First-principles data

formula & space group & method & result \\
\hline
tetragonal Mg$_4$ScPS$_4$ & P4/nmm, #129 & hybrid DFT (HSE06) & D$_{calc}$ 2.81 g/cm3; energy above the convex hull of competing phases 16 meV/atom \\
RbLiCl2 & I-42d & r2SCAN+rVV10 & net spin moment 0.00 Bohr magnetons per atom \\
orthorhombic LiTlSe & Pnma, #62 & a calculation of effective masses (r2SCAN on HSE06's structure, without spin-orbit coupling) & lowest hole effective mass in any crystal direction 0.44 m₀; m$_h$* along the heaviest direction 1.40 m₀; separation ΔE between the top valence band and the next lower band at the hole band edge 0.63 eV; minimum energy separation to the next conduction band for states near the CBM 0.00 eV; closest approach in energy of the top valence band to the next lower band around the VBM 0.31 eV; average effective mass of the heavier carrier (r2SCAN) 0.62 m₀ \\
monoclinic Rb$_2$SrCd$_2$O$_4$ & C2/m, #12 & hybrid DFT (HSE06) & computed E$_{gap}$ 2.67 eV \\
monoclinic Lu(SeO$_3$)F & P2$_1$/c, #14 & r2SCAN+rVV10 & V/N 12.7 Å³/atom \\
IrTe2 & P-3m1 & DFT (r2SCAN) & r2SCAN resistivity of a square wire of width 8 nm at room temperature 53.1 μΩ-cm \\
monoclinic Cu$_2$SiTe$_3$ & Cc, #9 & DFT (r2SCAN) & V/N 26.0 Å³/atom \\
monoclinic potassium diiodoargentate (KAgI$_2$) & C2/c, #15 & hybrid DFT (HSE06) & computed E$_{gap}$ 3.47 eV \\